DFT results

At the r2SCAN+rVV10//rev-vdW-DF2 level, dissociative loss of I from Al(CH₃CH(CH₂)CH₃)3I* to Al(CH₃CH(CH₂)CH₃)3* + I* on Al-terminated ZrAl₃(110) of D0₂₃ type (remark: the same calculation in rev-vdW-DF2 missed its lab check; an adsorbate has partly split; a reactant or product has no intact minimum) shows an activation energy from the adsorbed reactant of 0.63 eV.
According to rev-vdW-DF2, the reaction SiICH2CHCH2* → CH2CHCH2* + SiI* on Co/Si-terminated CoSi2(110) (remark: this method missed its lab check; the surface itself rearranges) has an activation energy from the adsorbed reactant of 0.95 eV.
According to optB88-vdW//rev-vdW-DF2, the reaction Ru(chd)(CO)3* → Ru(chd)(CO)2* + CO* on Al-terminated RuAl(100) precovered with 1.2 chd per nm² (1.61 nm² cell, chd: 1,3-cyclohexadiene) (remark: the same calculation in rev-vdW-DF2 missed its lab check on clean surfaces' barriers; the saddle has no imaginary mode on a rigid slab; DFT didn't follow the whole path) has an activation energy from the adsorbed reactant of 1.01 eV.
According to RPBE//rev-vdW-DF2, the reaction HI* → H* + I* on Ru(0001) precovered with 9.8 CO per nm² (1.02 nm² cell) (remark: the saddle is mainly another motion than the bond's breaking; the reactant is unbound in this method, so this means little) has an activation energy from the adsorbed reactant of 0.09 eV.
At the rev-vdW-DF2 level, the reaction CH3CHNCH3* → CH3CNCH3* + H* on Al-terminated NiAl(100) (remark: this method missed its lab check) shows an activation energy from the adsorbed reactant of 0.52 eV and a transition-state energy relative to the gas-phase reactant of -1.94 eV.
At the RPBE//rev-vdW-DF2 level, the decomposition of adsorbed Ta(CH₃O)₄(NH₃) to adsorbed Ta(CH₃O)₄(NH₂) and adsorbed H on the nitrogen-terminated (10-11) face of ε-TaN shows an activation energy from the adsorbed reactant of 0.99 eV.
At the rev-vdW-DF2 level, OCHCC(O)O(a) → CHCC(O)O(a) + O(a) on the Ir(100) facet (remark: this method missed its lab check; the barrier may be too low, as DFT didn't follow the whole path) shows an activation energy from the adsorbed reactant of 1.08 eV.
According to optB88-vdW//rev-vdW-DF2, HCOOH* → HCO* + OH* on the Rh(211) surface with 1.7 (Cp) nm⁻² preadsorbed (simulation cell of 1.78 nm² in the surface plane) (remark: the same calculation in rev-vdW-DF2 missed its lab check on clean surfaces' barriers; the search may have missed a lower arrangement of the layer) has an activation energy from the adsorbed reactant of 0.61 eV and a reverse activation barrier from the separately adsorbed products of 1.15 eV.
According to optB88-vdW//rev-vdW-DF2, the reaction AlCpI2* → AlI2* + (Cp)* on Al/Cu-terminated η2-CuAl(001) (axes b < c < a) (remark: the same calculation in rev-vdW-DF2 missed its lab check; an adsorbate's ring lies on the surface, and has nearly left its metal) has an activation energy from the adsorbed reactant of 1.06 eV.
According to r2SCAN+rVV10//rev-vdW-DF2, the reaction Ni(acac)2* → Ni(acac)* + acac* on Ni/Si-terminated NiSi(010) (axes b < a < c) (acac: acetylacetonate) (remark: the same calculation in rev-vdW-DF2 missed its lab check; the surface itself rearranges; the barrier may be far too high, as the path may not begin at the reactant's lowest pose) has an activation energy from the adsorbed reactant of 0.52 eV and a transition-state energy relative to the gas-phase reactant of -3.61 eV.
At the RPBE//rev-vdW-DF2 level, the reaction MoH2Cp2* → MoH2(cyclo[CCHCHCHCH])(Cp)* + H* on Si-terminated tetragonal MoSi2(112) precovered with 3.0 (Cp) per nm² (simulation cell of 1.65 nm² in the surface plane) (remark: the search may have missed a lower arrangement of the layer; the reactant is unbound in this method, so this means little) shows an activation energy from the adsorbed reactant of 1.60 eV.
According to rev-vdW-DF2, the reaction MoHCp(CO)3* → MoH(CO)3* + (Cp)* on Mo(110) precovered with 1.7 (Cp) per nm² (simulation cell of 1.75 nm² in the surface plane) (remark: this method missed its lab check on clean surfaces' barriers; an adsorbed state may be short-lived; it may split as it lands; only an estimate, as no saddle converged) has an activation energy from the adsorbed reactant of 2.87 eV.
According to optB88-vdW//rev-vdW-DF2, SiH₃N(CH₃)₂(ads) → SiH₂N(CH₃)₂(ads) + H(ads) on NiSi₂(111) (Si termination, Cl precoverage 8.7 nm⁻²) (simulation cell of 1.15 nm² in the surface plane) (remark: the same calculation in rev-vdW-DF2 missed its lab check on clean surfaces' barriers; the surface itself rearranges; the layer rearranges into a higher form than its reference, and a lower one may exist) has an activation energy from the adsorbed reactant of 1.46 eV and a transition-state energy relative to the gas-phase reactant of 0.92 eV.
According to optB88-vdW//rev-vdW-DF2, the decomposition of AlH(CH₃)₂* to AlH(CH₃)* + CH₃* on CH₂CHCH₂-covered Al/Ir-terminated IrAl(110) at 2.9 CH₂CHCH₂/nm² (simulation cell of 1.02 nm² in the surface plane) (remark: the same calculation in rev-vdW-DF2 missed its lab check on clean surfaces' barriers; the barrier may be far too high, as the path may not begin at the reactant's lowest pose) has an activation energy from the adsorbed reactant of 1.16 eV, a transition-state energy relative to the gas-phase reactant of -1.65 eV and a transition-state energy relative to that on the clean surface, both referenced to the gas phase of 0.71 eV.
According to RPBE//rev-vdW-DF2, MoOCl₄(ads) → MoOCl₃(ads) + Cl(ads) on Mo₃Si(110) (Si termination, O precoverage 14.8 nm⁻²) (simulation cell of 1.35 nm² in the surface plane) (remark: the surface itself rearranges; an adsorbed state may be short-lived; only a state on top of the layer, and a chemisorbed one may have been missed; it may split as it lands; the layer has a lower arrangement that the search missed; the layer rearranges into a higher form than its reference, and a lower one may exist; the reactant is unbound in this method, so this means little) has an activation energy from the adsorbed reactant of 1.63 eV.
At the RPBE//rev-vdW-DF2 level, the reaction Hf(NH2)CpCl3* → Hf(HCl)Cp(NH)Cl2* on Hf/N-terminated HfN(100) (remark: the path's real top is probably higher; probably too high; only an estimate, as no saddle converged) shows an activation energy from the adsorbed reactant of 2.55 eV.
According to RPBE//rev-vdW-DF2, the reaction H2* → 2 H* on Si-terminated tetragonal WSi2(112) precovered with 4.8 CH per nm² (simulation cell of 1.24 nm² in the surface plane) (remark: the surface itself rearranges) has an activation energy from the adsorbed reactant of 0.76 eV, a reverse activation barrier from the separately adsorbed products of 2.02 eV and a transition-state energy relative to the gas-phase reactant of 0.79 eV.
At the r2SCAN+rVV10//rev-vdW-DF2 level, SiH₃Cl* dissociation to SiH₃* + Cl* over F-precovered (15.4 nm⁻²), Si-terminated C54-TiSi₂(111) (simulation cell of 1.36 nm² in the surface plane) (remark: the same calculation in rev-vdW-DF2 missed its lab check on clean surfaces' barriers; the surface itself rearranges; the layer rearranges into a lower form than its reference; the layer has a lower arrangement that the search missed; the barrier may be too high, as the path starts above the reactants' lowest state; counts from the reactant's rearranged layer; the top may be too high, as its layer is in a higher form than the reactant's; may include a further rebuilding of the surface) shows an activation energy from the adsorbed reactant of 2.07 eV.
At the RPBE//rev-vdW-DF2 level, the elementary step CH₃CHC* + * → CH₂CHC* + H* on Ni₂Al₃(10-11) with Al termination shows an activation energy from the adsorbed reactant of 1.18 eV.
At the r2SCAN+rVV10//rev-vdW-DF2 level, TaCl₅(ads) → TaCl₄(ads) + Cl(ads) on TaSi₂(10-12) (Si termination, Ta precoverage 17.7 nm⁻²) (simulation cell of 1.53 nm² in the surface plane) (remark: the same calculation in rev-vdW-DF2 missed its lab check on clean surfaces' barriers; the surface itself rearranges; an adsorbed state may be short-lived; it may split as it lands; the layer has a lower arrangement that the search missed) shows an activation energy from the adsorbed reactant of 0.13 eV.
According to RPBE//rev-vdW-DF2, the reaction MoH2(NH3)Cp2* → MoH2Cp2* + NH3* on Mo/N-terminated β-Mo2N(001) (remark: an adsorbate's ring lies on the surface, and has nearly left its metal; the barrier may be far too high, as the path may not begin at the reactant's lowest pose) has an activation energy from the adsorbed reactant of 0.72 eV.
According to rev-vdW-DF2, the reaction SiBr₂Cl₂* → SiBrCl₂* + Br* on Si-terminated ZrSi₂(021) (axes c < a < b) (remark: this method missed its lab check; DFT didn't follow the whole path) has an activation energy from the adsorbed reactant of 0.18 eV and a transition-state energy relative to the gas-phase reactant of -0.27 eV.
According to r2SCAN+rVV10//rev-vdW-DF2, the reaction Hf(CH3)2Cp2* → Hf(CH3)Cp2* + CH3* on Si-terminated HfSi(210) (axes b < c < a) (remark: the same calculation in rev-vdW-DF2 missed its lab check; the barrier may be too low, as DFT didn't follow the whole path) has an activation energy from the adsorbed reactant of 0.75 eV and a transition-state energy relative to the gas-phase reactant of -0.65 eV.
At the rev-vdW-DF2 level, the reaction AlCl3* → AlCl2* + Cl* on Al-terminated θ-CuAl2(001) precovered with 2.2 dmap per nm² (1.83 nm² cell, dmap: 1-dimethylamino-2-propoxide) (remark: this method missed its lab check on clean surfaces' barriers; the surface itself rearranges; the layer rearranges into a higher form than its reference, and a lower one may exist) shows an activation energy from the adsorbed reactant of 0.56 eV.
According to rev-vdW-DF2, the reaction Si(CH3)2(N(C(CH3)(NCH(CH3)2))(CH(CH3)2))* → Si(CH3)(N(C(CH3)(NCH(CH3)2))(CH(CH3)2))* + CH3* on Co(0001) (remark: this method missed its lab check) has an activation energy from the adsorbed reactant of 0.76 eV.
At the RPBE//rev-vdW-DF2 level, the decomposition of surface-bound SiH₃Cl to surface-bound SiH₂Cl and H on Si-terminated IrSi(011) (b < a < c) bearing an F precoverage of 10.2 per nm² (simulation cell of 1.57 nm² in the surface plane) (remark: the surface itself rearranges; the layer rearranges into a lower form than its reference; an adsorbed state may be short-lived; it may split as it lands; the layer has a lower arrangement that the search missed; the saddle has no imaginary mode on a rigid slab; counts from the reactant's rearranged layer; the top may be too high, as its layer is in a higher form than the reactant's; the search may have missed a lower arrangement of the layer; may include a further rebuilding of the surface; DFT didn't follow the whole path; the reactant is unbound in this method, so this means little) shows an activation energy from the adsorbed reactant of 0.43 eV.
At the RPBE//rev-vdW-DF2 level, the reaction NiCp(NO)* → Ni(Cp)* + NO* on Ni-terminated δ-Ni2Si(100) (axes b < a < c) precovered with 3.8 Cl per nm² (simulation cell of 1.05 nm² in the surface plane) (remark: the layer rearranges into a higher form than its reference, and a lower one may exist; an adsorbate's ring lies on the surface, and has nearly left its metal) shows an activation energy from the adsorbed reactant of 0.44 eV.
According to r2SCAN+rVV10//rev-vdW-DF2, the reaction Rh(PF3)* → Rh* + PF3* on Al/Rh-terminated RhAl(110) precovered with 11.9 Al per nm² (simulation cell of 1.01 nm² in the surface plane) (remark: the same calculation in rev-vdW-DF2 missed its lab check on clean surfaces' barriers) has an activation energy from the adsorbed reactant of 0.93 eV, a reverse activation barrier from the separately adsorbed products of 0.42 eV and a transition-state energy relative to that on the clean surface, both referenced to the gas phase of -2.45 eV.
At the r2SCAN+rVV10//rev-vdW-DF2 level, the reaction Co(CH2CHCH2)(CO)3* → Co(CH2CHCH2)(CO)2* + CO* on Co/Si-terminated CoSi(100) precovered with 5.1 CH3 per nm² (1.56 nm² cell) (remark: the same calculation in rev-vdW-DF2 missed its lab check on clean surfaces' barriers; the slab's lower magnetic state isn't used) shows an activation energy from the adsorbed reactant of 0.66 eV and a transition-state energy relative to the gas-phase reactant of -0.65 eV.
At the optB88-vdW//rev-vdW-DF2 level, the reaction Ti(NH3)CpCl* → Ti(NH2)CpCl* + H* on N/Ti-terminated TiN(100) (remark: the same calculation in rev-vdW-DF2 missed its lab check) shows an activation energy from the adsorbed reactant of 0.45 eV.
At the r2SCAN+rVV10//rev-vdW-DF2 level, the reaction Ti(CH3CH(CH2)CH3)CpCl2* → Ti(CH3C(CH2)CH3)CpCl2* + H* on Al-terminated γ-TiAl(110) (remark: the same calculation in rev-vdW-DF2 missed its lab check; the energy of spin polarization is rev-vdW-DF2's; the barrier may be far too high, as the path may not begin at the reactant's lowest pose; the slab's lower magnetic state isn't used; further bonds break past the saddle) shows an activation energy from the adsorbed reactant of 0.70 eV.
At the r2SCAN+rVV10//rev-vdW-DF2 level, the splitting of surface-bound ScBr₃ into surface-bound ScBr₂ and Br on the Al/Sc-terminated (111) face of Al₃Sc already carrying 8.6 CH₃ adsorbates per square nanometer (simulation cell of 1.16 nm² in the surface plane) (remark: the same calculation in rev-vdW-DF2 missed its lab check on clean surfaces' barriers; the layer rearranges into a higher form than its reference, and a lower one may exist; the barrier may be too high, as the path starts above the reactants' lowest state; the saddle has no imaginary mode on a rigid slab) shows an activation energy from the adsorbed reactant of 1.75 eV.